formula & space group & case & functional & remark & result \\
\hline
the reaction Co(Cp)* → Co(cyclo[CCHCHCHCH])* + H* on Co/Si-terminated CoSi(100) precovered with 13.7 Si per nm² & - & 1.17 nm² cell & harmonic transition-state theory on RPBE//rev-vdW-DF2 & the surface itself rearranges & log10 of the backward rate constant in s⁻¹ (300 °C, per site at unit coverages) -4.3 \\
PtSe$_{2}$/Ga$_{2}$Se$_{3}$ heterobilayer with polar α-In$_{2}$Se$_{3}$-type Ga$_{2}$Se$_{3}$ & - & 1×1 on 1×1 cells, the polar layer strained to fit, the polar layer's dipole towards PtSe2, which lies on its fourfold side & r2SCAN+rVV10 & not checked against measurements & valence band offset (PtSe2's edge minus the polar layer's) -0.885 eV; valence band edge of PtSe2 relative to the vacuum below the polar layer -7.043 eV; conduction band edge of PtSe2 relative to the vacuum below the polar layer -5.480 eV \\
gas-phase dissociation GaMe2Cl⁻ → GaMe2⁻ + Cl & - & - & ωB97M-V//ωB97X-D3(BJ) & not checked against measurements & dissociation energy at 0 K 4.14 eV \\
In-Ga-Zn oxide (amorphous, 5:1:6 metal atomic ratio) & - & In atom (bonded to 5 O; 2.72 Å from the defect) at an O vacancy (charge +2; the missing O was bonded to 2 In and 2 Zn; nearest metals Zn at 2.0 Å, Zn at 2.4 Å, In at 2.4 Å, In at 2.7 Å and Zn at 3.0 Å) & LAK on r2SCAN geometries & such values missed their lab check, which had only other elements; a learned potential made the glass & quadrupole coupling C_Q of ¹¹⁵In 326 MHz \\
bare (100) face of Si with tilted dimers in p(2×2) periodicity & - & one impact of a neutral 12 eV He atom, incident along the normal, on a line that passes 1.79 Å from Si at the top and 0.84 Å from Si 1.4 Å below the top, slab at 0 K & r2SCAN molecular dynamics & not checked against measurements; one trajectory, not a mean & kinetic energy of the reflected He 8.73 eV; share of its energy that the reflected He keeps 72.7 %; exit angle of the reflected He (from the normal) 24 degrees; scattering angle of the reflected He (from its incident direction) 156 degrees \\
Pd2Si & P-62m & free-standing 0.32 nm thick (11-20) film, 5 atomic layers, unlike faces with the top one Pd-terminated and cut 0.44 Å above the next Pd layer, 300 K, current along [1-100] & PBEsol on rescaled r2SCAN geometries & not checked against measurements & ballistic conductance per width 1.94 G₀/nm; ballistic conductance per cross-sectional area 0.466 ×10¹⁵ S/m²; ratio to the bulk's ballistic conductance per area 1.35; ratio to the bulk's conductivity (at the same constant relaxation time) 0.722 \\
N-doped 180° (100) domain wall (N on the O site) in the polar orthorhombic Pca2_1 phase of HfO$_{2}$ & - & with the tetragonal pattern reversed and the polar layers in register, charge -1, defect at (0.25, 0.25, 0.25) of the non-polar parent's cell, 4-fold O site, one defect per 51 Å² of wall, wall moving with oxygen crossing the cation plane & r2SCAN on r2SCAN+rVV10 geometries & not checked against measurements & barrier for the same area of wall without the defect 0.090 eV \\
second intermediate in the aqueous cleavage of the Si-O bond of Si(OH)3-OH by HF & - & 2 further explicit waters, etchant at 1 mol/L, associative path; at this point: adduct & B3LYP-D4/C-PCM & - & Si-O distance (bond to the leaving group) 1.897 Å; Si-F distance (new bond) 1.701 Å; angle between the new bond and the bond to the leaving group 178 degrees \\
cation-codoped polar orthorhombic ZrO$_{2}$ containing La (6.25% of cation sites) and Mo (3.12% of cation sites) & - & stress-free, one quasi-random Zr29La2MoO64 cell, single domain, axis 1 the long one and 3 along the polarization as counted from fluorite & HSE06 & not checked against measurements & elastic constant C11 272 GPa; elastic constant C22 361 GPa; elastic constant C33 367 GPa; elastic constant C23 124 GPa; elastic constant C13 86 GPa; elastic constant C12 105 GPa \\
the gas-phase ligand exchange IrF6 + Al(C2H5)3 → Ir(C2H5)F5 + Al(C2H5)2F & - & - & PBE0-D3(BJ)//ωB97X-D3(BJ) & not checked against measurements; strong spin-orbit coupling is left out & transition-state enthalpy at 298 K (relative to the separated reactants, quartet path, step 2 of 2) -210.8 kJ/mol \\
H⁺ loss from the rearranged gas-phase GeH(SiH$_{3}$)⁺ ion to give Ge(SiH$_{3}$) & - & - & ωB97M-V//ωB97X-D3(BJ) & not checked against measurements & dissociation energy at 0 K 8.41 eV \\
CH$_{2}$CH(ads) on (Al,Sc)-terminated Al$_{3}$Sc(111) with N preadsorbed at 13.8 nm⁻² & - & 1.16 nm² cell & RPBE//rev-vdW-DF2 & the same calculation in rev-vdW-DF2 missed its lab check on clean surfaces; the surface itself rearranges; the layer rearranges into a higher form than its reference, and a lower one may exist; the layer has a lower arrangement that the search missed; the layer is metastable & formation energy (against CH4(g) and H2(g)) 2.11 eV; change in adsorption energy from the clean surface (positive if weaker) -0.68 eV \\
hydroxylated MgO(111), with 13.1 bridging OH per nm² & - & reaction O-H* + InMe3 → O-InMe2* + CH4 (first ligand exchange), 0.91 nm² cell & HSE06-D3(BJ)//r2SCAN+rVV10 & - & calculated gap of the thin slab with its surface states (before the step) 3.84 eV; highest occupied level of the slab (before the step, relative to vacuum) -4.51 eV; lowest unoccupied level of the slab (before the step, relative to vacuum) -0.67 eV; calculated gap of the thin slab with its surface states (at the transition state) 3.40 eV; calculated gap of the thin slab with its surface states (after the step, with any gaseous product gone) 3.84 eV; highest occupied level of the slab (after the step, with any gaseous product gone, relative to vacuum) -5.65 eV \\
the aqueous cleavage of the Si-Cl bond of Si(OH)3-Cl by water & - & 3 further explicit waters, in pure water, associative path & DLPNO-CCSD(T)/CBS//B3LYP-D4 plus ωB97M-V/SMD solvation & this method missed its lab check; the change with temperature is unreliable & log10 of the Eyring rate per bond in s⁻¹ (80 °C, in pure water) 5.0; log10 of the Eyring rate per bond in s⁻¹ (160 °C, in pure water) 4.9 \\
gaseous Al(OEt)2⁺ & - & singlet, rearranged, cation of: diethoxoaluminium & ωB97X-D3(BJ) & - & Hirshfeld charge on the Al atom 0.90 e \\
bare monoclinic WO3(001) & - & ordered monolayer of the carboxylic acid C13H10O2 (R-COOH → RCOO* + H*, R = biphenyl-4-yl, H* on a surface anion) & r2SCAN+rVV10 on rev-vdW-DF2 geometries & not checked against measurements; a small difference, which magnifies errors; at one density or more, protons moved, so the layer isn't quite the equation's product & reaction energy per added molecule (on going from 1.84 to 3.69 per nm², negative if favourable) -2.2 eV \\